DFT results

At the DFT-r2SCAN level, the substitutional Si-Cl pair (both on Cu sites) in cubic Cu (copper) (Fm-3m) (108-site supercell, 4.53 Å apart, on lattice sites 4.37 Å apart, sharing 2 host neighbours) shows a relaxation volume difference ΔΩ_rel (pair minus sum of isolated defects) of -0.1 Å3, a maximum displacement d_max of the host atoms of 0.11 Å, a q_Bader(Si) of 0.12 e, a shortest silicon-copper distance of 2.49 Å, an off-centre shift of silicon relative to its lattice site of 0.02 Å and a q_Bader(Cl) of -0.61 e.